## surface step Nb(CH3O)* + H* → Nb* + CH3OH* over Si-terminated NbSi2(10-12)
rev-vdW-DF2 results
remark: a much lower path may exist
Nb-O distance in the transition state (breaking bond): 3.52 Å
O-H distance in the transition state (forming bond): 1.36 Å
magnitude of the transition state's imaginary frequency (rigid slab): 1313 cm-1
net Bader charge on the adsorbate in the transition state: 0.08 e
zero-point correction to the forward barrier: -0.08 eV